First-principles data

Task: estimate the GGA-PBEsol result for I substituting for Se in MgIn2Se4 [I-4] (1 in 20).
Answer: substitutional energy 0.9 eV

Q: What does r²SCAN give for Ba4Ru4AsP3 [I4mm]?
A: The DOS near EF (about ±0.4 eV) is 0.574 states/eV per atom, the modulus of rigidity (Hill average) is 19.65 GPa, the Hill-averaged Young's modulus is 50.12 GPa, the mixing energy relative to BaRuP and BaRuAs in the P4/nmm structure is 1.571 meV per atom and the Poisson's ratio (Voigt–Reuss–Hill average) is 0.275.

Task: estimate the PET-OMat-S (machine-learned potential) result for neutral H in an interstitial position (H_i) in rhombohedral InGaMgO4 [R3m] (28-atom supercell, referenced to the pure elements).
Answer: defect formation enthalpy ΔHf 1.3 eV

Q: What does BEEF-vdW give for tetragonal Hf5MoRu4 [P4/mmm]?
A: The DOS near EF (about ±0.2 eV) is 0.472 states/eV per atom.